When the fcc Ir Σ3(111)[1-10] symmetric tilt GB (coherent twin) with Ru solute (1.3 solute atoms per nm²) is calculated with r²SCAN (remark: this method missed its lab check; the solute's site lies off the boundary plane), the energy change on moving the solute from its most stable bulk Ir site to the most stable segregation site (negative if bound) is -0.04 eV.